{"formula": "carbon tet", "sg": "I4̄2m, #121", "xc": "SevenNet-l3i5+D3(BJ) (machine-learned potential)", "average volume per atom [Å3/atom]": 25.4}
{"formula": "W4C3", "sg": "R3m", "xc": "DFT-HSE06", "average DOS within approximately ±0.2 eV of the Fermi level [states/eV per atom]": 0.389}
{"formula": "TaNbWMo", "sg": "P4mm", "xc": "LDA+SOC", "average DOS within approximately ±0.2 eV of the Fermi level [states/eV per atom]": 0.601, "⟨v_F⟩ [10⁵ m/s]": 7.130}
{"formula": "Hf₂ZrTiO₈", "sg": "Cmm2, #35", "case": "under biaxial strain of +2.4% in the (001) plane, other dimensions fixed", "xc": "DFT-r2SCAN", "E_strain [meV/atom]": 19.14, "mean in-plane stress (negative in compression) [GPa]": 9.913}
{"formula": "Pd₅GaSe", "sg": "P4/mmm, #123", "xc": "DFT (LDA)", "average DOS within approximately ±0.2 eV of the Fermi level [states/eV per atom]": 0.552}
{"formula": "PbZn₄S₄Te", "sg": "R3m, #160", "case": "lattice parameters set to CdZn₄S₄Te values", "xc": "r2SCAN+rVV10", "calculated energy gap [eV]": 0.36}
{"formula": "disodium tetrachloromercurate", "sg": "Cmmm, #65", "xc": "AM05", "remark": "doubtful", "m_h* (harmonic average over directions) [m_e]": 2.139}
{"formula": "K₄H₄TeS₃", "sg": "P1, #1", "xc": "DFT-r2SCAN", "wavenumber of the lowest-lying optical phonon at the Brillouin zone centre (negative if imaginary) [cm-1]": 41.31, "orientationally averaged electronic relative permittivity ε_r,∞": 3.436, "n_avg (long-wavelength limit, mean over directions)": 1.853}
{"formula": "B2 rhodium aluminide", "case": "+1% [110] uniaxial strain", "xc": "LDA (VWN)", "average DOS within approximately ±0.2 eV of the Fermi level [states/eV per atom]": 0.319, "⟨v_F⟩ [10⁵ m/s]": 5.158}
{"formula": "Sc3In2N5", "sg": "C2/m", "xc": "DFT-PBEsol", "calculated energy gap [eV]": 1.36}
{"formula": "Ga₃Al₂As₄Sb", "sg": "R3m, #160", "case": "lattice parameters set to Ga₃Al₂P₄Sb values", "xc": "PET-OMAD-S (machine-learned potential)", "wavenumber of the lowest-lying optical phonon at the Brillouin zone centre (negative if imaginary) [cm-1]": 32.05}
{"formula": "YNi₂P₂", "sg": "P3̄m1, #164", "xc": "SCAN+rVV10", "ΔE_f [eV per atom]": -1.02}